Computed values

According to HSE06 hybrid DFT, a neutral Se antisite on the Zn site (site 1 of 5) in Zn5Cd2S6Se (#160) (42-atom cell, chemical potentials of the pure elements) has an E_form of 3.90 eV.

According to HSE06 hybrid DFT, a neutral vacancy on the Zr sublattice (site 2 of 2) in Zr4NbN5 (zirconium niobium nitride) (#166) (30-atom cell, chemical potentials of the pure elements) (remark: doubtful: it includes the strain energy of another functional's geometry) has an E_form of 3.17 eV.

At the r2SCAN meta-GGA level, a neutral vacancy on the P sublattice (next to 4 B) in AlB2P2As (#4) (48-atom cell, chemical potentials of the pure elements) shows an E_form of 4.76 eV.

According to SevenNet-l3i5+D3(BJ) (machine-learned potential), a neutral vacancy on the O sublattice (site 1 of 3) in keatite (SiO2) (supercell size: 36 atoms, chemical potential limit: Si-rich) (remark: doubtful: it relaxed to a cell whose proportions differ from the given one's by over 8%) has an E_form of 1.15 eV.

At the DFT (PBEsol) level, a neutral H interstitial defect in Ga4BAs3Sb2 (#160) (40-atom cell, chemical potentials of the pure elements) (remark: doubtful) shows an E_form of 0.52 eV.

According to HSE06+D3(BJ), a neutral Te vacancy (site 3 of 4) in Hf3SSeTe4 (P3m1) (36-atom cell, from the pure elements) (remark: doubtful: it includes the strain energy of another functional's geometry) has an E_form of 4.02 eV.

According to PET-MAD-S 1.6 (machine-learned potential), a neutral vacancy on the W sublattice in intermetallic NbWIr2 (#47) (32-atom cell, chemical potentials of the pure elements) has an E_form of 2.42 eV.

At the DFT-LDA level, a neutral Ca-on-Y antisite in CaYAgCu (F-43m) (32-atom cell, from the pure elements) (remark: doubtful: it includes the strain energy of another functional's geometry) shows an E_form of 0.01 eV.